Computed values

* Hf2Nb2CN3 [Cmmm]: GAM atomic volume 11 Å³/atom